With r2SCAN+rVV10, we obtain for Br3 Cl1 Cs2 Pd1 (Amm2, #38) a ρ<sub>calc</sub> of 3.90 g/cc, a formation energy ΔE<sub>cp</sub> relative to the most competing phases of 20 meV atom⁻¹ and a cohesive energy E<sub>c</sub> of 3.13 eV per atom.